| Compound | Case | Method | Remark | Formation energy (against Ir(s), H2O(g), CH4(g), HF(g) and H2(g)) [eV] |
|---|---|---|---|---|
| IrO(hfac) adsorbed on Ir(100) | hfac: hexafluoroacetylacetonate | RPBE//rev-vdW-DF2 | the same calculation in rev-vdW-DF2 missed its lab check | 12.92 |